Calculated properties

1. non-crystalline HfO2 with an areal fluorine density of 6.7 atoms nm⁻², reaction MoO2Cl2 → MoO2Cl* + Cl* (with one of the surface's O pulled off it and onto the Mo in the product's settled form), 1.19 nm² of surface per supercell: ωB97M-V//r2SCAN+rVV10 (remark: not checked against measurements; one patch of a glass that a learned potential made; the slab has a lower form) E(adsorbed products) − E(separated reactants), with the surface annealed -2.03 eV
2. TiN(100) (clean surface), reaction MoO2Cl2 → MoO2Cl* + Cl* at a full inhibitor layer of 1,3-diisopropylimidazol-2-ylidene (bound by IiPr → C9H15N2* + ½ H2; 1.7 per nm²), 1.78 nm² of surface per supercell: rev-vdW-DF2//r2SCAN+rVV10 (remark: not checked against measurements; its electronic state is in doubt) ΔE_rxn (separated reactants → adsorbed products) -2.88 eV
3. amorphous Al2O3 with 7.2 OH per nm², reaction Ru(acac)2(CO)2 → Ru(acac)2(CO)* + CO (Ru(acac)2(CO)2 = bis(acetylacetonato)dicarbonylruthenium), 2.22 nm² cell: HSE06-D3(BJ)//r2SCAN+rVV10 (remark: not checked against measurements; one patch of a glass that a learned potential made; the slab has a lower form) net reaction energy with reactants and products at infinite separation -0.11 eV
4. H-terminated Si0.5Ge0.5(100)-(2×1) (one H per dimer atom), reaction Si-H* + Ru(EtCp)2 → Si-Ru(EtCp)* + EtCpH (Ru(EtCp)2 = bis(ethylcyclopentadienyl)ruthenium), 1.22 nm² of surface per supercell: r2SCAN+rVV10 (remark: not checked against measurements; one random arrangement of the alloy) ΔE_rxn (separated reactants → adsorbed products) 0.89 eV, net reaction energy with reactants and products at infinite separation 2.16 eV, reaction energy for desorption of the gaseous product 1.27 eV
5. clean distorted cubic-phase TaN(100), reaction Mo(cht)(CO)3 → C10H7MoO3* + H* (by C-H scission, on the surface's metal atoms; Mo(cht)(CO)3 = tricarbonyl(cycloheptatriene)molybdenum), 1.54 nm² of surface per supercell: optB88-vdW//r2SCAN+rVV10 (remark: not checked against measurements; its electronic state is in doubt; the ideal slab's distortion is peculiar to this cell) ΔE_rxn (separated reactants → adsorbed products) -3.45 eV
6. model of the native oxide film on cobalt, wurtzite CoO(0001) with bridging OH at a surface density of 5.7 nm⁻², reaction MoCl5 → MoCl4* + Cl* at a full inhibitor layer of 3-hexyne (bound by hexyne + H* → C6H11*; 2.8 per nm²), 1.40 nm² of surface per supercell: rev-vdW-DF2//r2SCAN+rVV10 (remark: not checked against measurements; its electronic state is in doubt; this method nearly closes the oxide's gap) ΔE_rxn (separated reactants → adsorbed products) -0.56 eV
7. amorphous Si3N4 with 4.3 NH2 and 4.3 NH per nm², carrying the product of N-H* + Ru(cymene)(chd) → N-Ru(cymene)(chd·H)*, reaction Ru(cymene)(chd·H)* + H2 → Ru(chd·H)(H2)* + cymene (with the co-reactant's H-H bond parted), 1.16 nm² of surface per supercell: HSE06-D3(BJ)//r2SCAN+rVV10 (remark: not checked against measurements; its edge-sharing tetrahedra may be unusually reactive; one patch of a glass that a learned potential made; the reference surface relaxed to a lower form; the slab has a lower form; the surface rearranged as it relaxed) ΔE_rxn (separated reactants → adsorbed products) -0.54 eV, net reaction energy with reactants and products at infinite separation 0.34 eV, reaction energy for desorption of the gaseous product 0.89 eV
8. OH-terminated wurtzite ZnO(0001) with a bridging hydroxyl density of 5.6 nm⁻², reaction O-H* + HfCl4 → O-HfCl3* + HCl at a full inhibitor layer of (dimethylamino)trimethylsilane (bound by SiMe3(NMe2) + H* → SiC3H9* + C2H7N; 2.8 per nm²), 1.44 nm² of surface per supercell: r2SCAN+rVV10 (remark: not checked against measurements; a surface atom is drawn up, over an unknown barrier; other bonds change too; the polar slab has an unscreened field) net reaction energy with reactants and products at infinite separation -0.86 eV
9. Si(100)-2×1:Cl, with a single Cl on every dimer atom, reaction MoOCl4 → MoOCl4 (which only trades Cl with the surface, and is left with no bond to it), 1.18 nm² of surface per supercell: HSE06-D3(BJ)//r2SCAN+rVV10 (remark: not checked against measurements; a product has no bond to the surface, and might desorb) ΔE_rxn (separated reactants → adsorbed products) -0.40 eV
10. bare Ru(0001), reaction Ru(tmm)(CO)3 → Ru(tmm)(CO)3* (between the inhibitors; Ru(tmm)(CO)3 = tricarbonyl(trimethylenemethane)ruthenium) at a full inhibitor layer of (3-aminopropyl)triethoxysilane (bound by APTES → SiC9H22NO3* + ½ H2; 1.3 per nm²), 1.57 nm² cell: r2SCAN+rVV10 (remark: not checked against measurements) ΔE_rxn (separated reactants → adsorbed products) -2.68 eV
11. clean TiSi2(001) with the C54 structure, reaction [C2H5O]* + MoCl5 → Cl* + [C2H5O]MoCl4* at a full inhibitor layer of ethanol (bound by EtOH → C2H5O* + H*; 5.1 per nm²), less one molecule per cell,, 1.57 nm² of surface per supercell: optB88-vdW//r2SCAN+rVV10 (remark: not checked against measurements; the slab has a lower form) ΔE_rxn (separated reactants → adsorbed products) -1.68 eV, net reaction energy with reactants and products at infinite separation 0.13 eV
12. bare W(110), reaction Hf(NMe2)4 → C8H23HfN4* + H* (by C-H scission; Hf(NMe2)4 = tetrakis(dimethylamido)hafnium) at a full inhibitor layer of (tert-butyl)(dimethylamino)dimethylsilane (bound by SiMe2(tBu)(NMe2) → SiC8H20N* + ½ H2; 2.0 per nm²), 1.48 nm² cell: r2SCAN+rVV10 (remark: not checked against measurements; a product has no bond to the surface, and might desorb; the inhibitors move aside, over an unknown barrier) ΔE_rxn (separated reactants → adsorbed products) 1.09 eV